Simulation summary

Task: estimate the r²SCAN+rVV10 on rev-vdW-DF2 geometries result for an ordered monolayer of the phosphonic acid C11H26NO3P (R-PO(OH)2 → RPO3H* + ½ H2, R = 11-aminoundecyl) on bare Cu(100) (remark: not checked against measurements; a small difference, which magnifies errors).
Answer: grafting energy per additional molecule between grafting densities of 3.94 and 4.51 nm⁻² (negative = favourable) -4.2 eV

Q: What does rev-vdW-DF2 give for an ordered monolayer of the phosphonic acid C11H23O3P (R-PO(OH)2 → RPO3H* + H*, R = undec-10-enyl, H* on a surface anion) on unmodified GaN (10-10) surface (remark: not checked against measurements; a small difference, which magnifies errors; at one density or more, protons moved, so the layer isn't quite the equation's product)?
A: The grafting energy per additional molecule between grafting densities of 2.43 and 3.04 nm⁻² (negative = favourable) is -5.9 eV and the grafting energy per additional molecule between grafting densities of 3.04 and 4.06 nm⁻² (negative = favourable) is -2.8 eV.

Task: estimate the BEEF-vdW on rev-vdW-DF2 geometries result for an ordered monolayer of the carboxylic acid C5H10O2 (R-COOH → RCOO* + H*, R = butyl, H* on a surface anion) on bare α-Al2O3(1-102) (remark: not checked against measurements; a small difference, which magnifies errors).
Answer: grafting energy per additional molecule between grafting densities of 2.74 and 4.11 nm⁻² (negative = favourable) -3.1 eV

Task: estimate the r²SCAN+rVV10 on rev-vdW-DF2 geometries result for an ordered monolayer of the sulfonic acid C12H26O3S (R-SO3H → RSO3* + H*, R = dodecyl, H* on a surface anion) on bare tetragonal SrTiO3(001), SrO-ended (remark: not checked against measurements; a small difference, which magnifies errors).
Answer: grafting energy per additional molecule between grafting densities of 2.20 and 3.30 nm⁻² (negative = favourable) -3.9 eV and grafting energy per additional molecule between grafting densities of 3.30 and 4.95 nm⁻² (negative = favourable) -3.1 eV

Q: What does r²SCAN+rVV10 on rev-vdW-DF2 geometries give for an ordered monolayer of the carboxylic acid C12H25NO2 (R-COOH → RCOO* + H*, R = 11-aminoundecyl, H* on a surface anion) on clean (-111) surface of monoclinic ZrO2 (remark: not checked against measurements; a small difference, which magnifies errors)?
A: The grafting energy per additional molecule between grafting densities of 2.25 and 4.51 nm⁻² (negative = favourable) is -2.7 eV.

Task: estimate the BEEF-vdW on rev-vdW-DF2 geometries result for an ordered monolayer of the carboxylic acid C7H5F9O2 (R-COOH → RCOO* + H*, R = 1H,1H,2H,2H-perfluorohexyl, H* on a surface anion) on pristine (110) surface of rutile TiO2 (remark: not checked against measurements; sensitive to the slab's thickness; a small difference, which magnifies errors).
Answer: grafting energy per additional molecule between grafting densities of 2.09 and 2.61 nm⁻² (negative = favourable) -1.7 eV

Task: estimate the rev-vdW-DF2 result for an ordered monolayer of the thiol C10H5F17S (R-SH → RS* + ½ H2, R = 1H,1H,2H,2H-perfluorodecyl) on bare Nb(110) (remark: not checked against measurements; a small difference, which magnifies errors).
Answer: grafting energy per additional molecule between grafting densities of 2.61 and 3.26 nm⁻² (negative = favourable) -3.2 eV and grafting energy per additional molecule between grafting densities of 3.26 and 3.72 nm⁻² (negative = favourable) -3.0 eV